Q: What does r2SCAN+rVV10 give for a (110)-oriented MgZnTe2 surface (space group No. 122) (t_film = 15.5 Å)?
A: The surface energy is 0.45 J m⁻².

Task: estimate the rev-vdW-DF2 result for the (100) surface of Cs2TcBr4I2 (space group I4/mmm) (7.8 Å film) (remark: doubtful: it includes the strain energy of another functional's geometry).
Answer: surface energy 0.21 J m⁻²

Task: estimate the DFT-PBEsol result for a (010)-oriented NdSBr surface (space group No. 14) (t_film = 10.5 Å).
Answer: surface energy 0.76 J m⁻²

Q: What does DFT-PBEsol give for a (110)-oriented Ag2CuIn4 surface (space group No. 12) (t_film = 8.1 Å)?
A: The surface energy is 0.87 J m⁻².

Q: What does SevenNet-0 (machine-learned potential) give for a (110)-oriented Zr3GeO surface (space group No. 63) (t_film = 10.1 Å)?
A: The surface energy is 1.39 J m⁻².

Task: estimate the DFT-HSE06 result for a (11-20)-oriented MgYCuP2 surface (space group No. 156) (t_film = 8.0 Å).
Answer: surface energy 1.08 J m⁻²

Q: What does mBEEF give for a (100)-oriented Pd8AuZn2 surface (space group No. 12) (t_film = 13.1 Å) (remark: doubtful: it includes the strain energy of another functional's geometry)?
A: The surface energy is 1.49 J m⁻².

Q: What does vdW-DF2 give for a (001)-oriented Rh6Zn5B surface (space group No. 71) (t_film = 12.2 Å) (remark: doubtful: it includes the strain energy of another functional's geometry)?
A: The surface energy is 0.94 J m⁻².

Task: estimate the optPBE-vdW result for a (001)-oriented BaAsF surface (space group No. 63) (t_film = 8.7 Å) (remark: doubtful: it includes the strain energy of another functional's geometry).
Answer: surface energy 0.52 J m⁻²

Q: What does HSEsol give for a (110)-oriented Mo4Cr5 surface (space group No. 139) (t_film = 6.3 Å) (remark: doubtful: it includes the strain energy of another functional's geometry)?
A: The surface energy is 3.48 J m⁻².

Q: What does DFT-r2SCAN give for the (100) surface of BaCaCuO3 (space group C2/m) (6.2 Å film)?
A: The surface energy is 0.61 J m⁻².

Q: What does DFT-r2SCAN give for a (11-20)-oriented ZrTa2NbN4 surface (space group No. 187) (t_film = 7.5 Å)?
A: The surface energy is 2.65 J m⁻².